Simulation summary

| Formula | Space group | System | Functional | Electron work function [eV] |
|---|---|---|---|---|
| TaNbCo (110) surface | Fmmm | t_film = 8.5 Å | SOGGA | 4.17 |
| CoPd₄Ni₃ (112̄0) surface | P3m1 | t_film = 3.9 Å | r²SCAN | 4.49 |
| Nb2Co2GaSb | I-42d | (110) surface, 6.1 Å film | r²SCAN | 4.17 |
| In3Se | R-3m | (10-10) surface, 6.8 Å film | LDA | 4.22 |
| YHfSb | P4/nmm | (001) surface, 8.1 Å film | HSE12s | 2.15 |
| MnFe₂Ni₂ (0001) surface | R3̄m | t_film = 8.0 Å | LDA | 4.92 |
| CaMg₅Sn₆ (010) surface | C2/m | t_film = 14.3 Å | PBEsol | 3.81 |
| Cr₅Mn | - | slab model of the (100) surface, parent-cubic {100} orientation, thickness of about 13 Å, with replacement of the outermost chromium by molybdenum | r²SCAN | 4.64 |
| TiPdSi (101̄0) surface | P6̄2m | t_film = 14.7 Å | MS-B86bl | 4.26 |
| Hf₃IrAl₃Si₂ (101̄0) surface | P6̄2m | t_film = 22.7 Å | MGGAC | 3.70 |
| Mn₂AgAl₃ (101) surface | P4/mmm | t_film = 10.7 Å | PBEsol | 4.10 |
| Cs2NaScH6 | - | (110) film, about 9 Å thick, with I for the outermost H | PBEsol | 3.11 |
| ZrTiN | Pmn21 | (100) surface, 4.7 Å film | LDA | 3.01 |
| Y₆C₂NTe₃ | - | slab model of the (010) surface, thickness ≈ 11 Å, indexed as {11-20} in the underlying hexagonal cell, S substituted for the outermost Te | PBEsol | 2.98 |
| Mo2ReSe6 | Cm | sheet, 1 layer | LDA | 4.22 |
| Pd₂CuSn₄ (101̄1) surface | R3̄m | t_film = 11.0 Å | SOGGA | 4.30 |